## single gas-phase pair of neutral Rh and Bi atoms, different orbitals for different spins, lowest state found
scalar-relativistic r²SCAN results
Nα − Nβ at R = 1.6 Å: 0.00
Nα − Nβ at R = 1.8 Å: 0.00
Nα − Nβ at R = 2 Å: 0.00
Nα − Nβ at R = 2.2 Å: 0.00
Nα − Nβ at R = 2.4 Å: 4

## single gas-phase pair of neutral He and Nb atoms, different orbitals for different spins, lowest state found
scalar-relativistic CCSD(T) results
remark: unlike r2SCAN's
Nα − Nβ at R = 1.1 Å: 3

## single gas-phase pair of neutral Mo and Os atoms, different orbitals for different spins, lowest state found
scalar-relativistic r²SCAN results
Nα − Nβ at R = 0.45 Å: 4
Nα − Nβ at R = 0.5 Å: 4
Nα − Nβ at R = 0.6 Å: 4
Nα − Nβ at R = 0.7 Å: 4
Nα − Nβ at R = 0.9 Å: 2
Nα − Nβ at R = 1 Å: 2

## single gas-phase pair of neutral S and Tc atoms, different orbitals for different spins, lowest state found
scalar-relativistic r²SCAN results
Nα − Nβ at R = 0.25 Å: 1
Nα − Nβ at R = 0.3 Å: 1
Nα − Nβ at R = 0.35 Å: 3
Nα − Nβ at R = 0.4 Å: 3
Nα − Nβ at R = 0.45 Å: 3
Nα − Nβ at R = 0.5 Å: 3

## single gas-phase pair of neutral As and Au atoms, different orbitals for different spins, lowest state found
scalar-relativistic r²SCAN results
Nα − Nβ at R = 0.35 Å: 2
Nα − Nβ at R = 0.4 Å: 0.00
Nα − Nβ at R = 0.45 Å: 0.00
Nα − Nβ at R = 0.5 Å: 0.00
Nα − Nβ at R = 0.6 Å: 0.00
Nα − Nβ at R = 0.7 Å: 0.00

## single gas-phase pair of neutral Co and Tl atoms, different orbitals for different spins, lowest state found
scalar-relativistic Hartree-Fock results
remark: unlike r2SCAN's
Nα − Nβ at R = 1.6 Å: 4
Nα − Nβ at R = 1.8 Å: 6

## single gas-phase pair of neutral Be and Re atoms, different orbitals for different spins, lowest state found
scalar-relativistic r²SCAN results
Nα − Nβ at R = 0.15 Å: 1
Nα − Nβ at R = 0.2 Å: 1
Nα − Nβ at R = 0.25 Å: 1
Nα − Nβ at R = 0.3 Å: 1
Nα − Nβ at R = 0.35 Å: 1
Nα − Nβ at R = 0.4 Å: 1

## single gas-phase pair of neutral Sc and Kr atoms, different orbitals for different spins, lowest state found
scalar-relativistic r²SCAN results
Nα − Nβ at R = 1.2 Å: 3
Nα − Nβ at R = 1.3 Å: 1
Nα − Nβ at R = 1.4 Å: 1
Nα − Nβ at R = 1.5 Å: 1
Nα − Nβ at R = 1.6 Å: 1
Nα − Nβ at R = 1.8 Å: 1